At the r2SCAN with HSE06 band edges level, Ge vacancy in CaMgGe2O6 (C2/c) shows a trap level E_t − E_v (2+/1+) of 0.86 eV, a trap depth E_c − E_t (2+/1+) of 4.31 eV, a trap level E_t − E_v (1+/0) of 1.32 eV, a trap depth E_c − E_t (1+/0) of 3.85 eV, a trap level E_t − E_v (0/1-) of 2.72 eV and a trap depth E_c − E_t (0/1-) of 2.45 eV.

At the r2SCAN with HSE06 band edges level, the point defect V_C in 27R-SiC (R3m) (crystallographic site 3a located at 0, 0, 0.25) shows a trap level E_t − E_v (2+/1+) of 1.68 eV, a trap depth E_c − E_t (2+/1+) of 1.24 eV, a trap level E_t − E_v (1+/0) of 2.01 eV, a trap depth E_c − E_t (1+/0) of 0.91 eV, a trap level E_t − E_v (0/1-) of 2.78 eV and a trap depth E_c − E_t (0/1-) of 0.14 eV.